VCo4Ga5 (space group P4/mmm); r²SCAN; net spin moment: 0.00 μ_B/atom
tetragonal Cl₁₀Cs₃SU₂ (space group I4/mmm); r²SCAN+U; net spin moment: 0.19 μ_B/atom
monoclinic PuS₆Sc₃Y₂ (space group C2/m); r²SCAN; net spin moment: 0.46 μ_B/atom
Ba2MnUO6 (space group Fm-3m); r²SCAN+U; net spin moment: 0.50 μ_B/atom
Tutton salt Cs₂Mn(SO₄)₂·6H₂O; r²SCAN+U; net spin moment: 0.16 μ_B/atom
monoclinic MnRh₆V₃ (space group P2₁/m); r²SCAN; net spin moment: 0.00 μ_B/atom
C10H6CuN6O8 (space group P-1); r²SCAN+rVV10; net spin moment: 0.00 μ_B/atom
monoclinic C₁₁H₁₇CoNO₇S₂ (space group C2/c); r²SCAN+rVV10; net spin moment: 0.08 μ_B/atom
monoclinic CaLa₃O₁₂Ti₄ (space group Pm); r²SCAN+U; net spin moment: 0.00 μ_B/atom
ScNb2Zn6 (space group P6/mmm); r²SCAN; net spin moment: 0.06 μ_B/atom
tetragonal AgCr₂Pt₉ (space group P4/mmm); r²SCAN; net spin moment: 0.00 μ_B/atom
monoclinic ordered VTe₀.₅Se₁.₅ (space group Pm); r²SCAN+rVV10; net spin moment: 0.42 μ_B/atom